Calculated properties

| Compound | Space group | Functional | Remark | Formation enthalpy [eV/atom] |
|---|---|---|---|---|
| Sc2CF2 | P-3m1 | r2SCAN | - | -2.74 |
| Ni2VTiSi4 | P4/mmm | optB86b-vdW | doubtful: it includes the strain energy of another functional's geometry | -0.42 |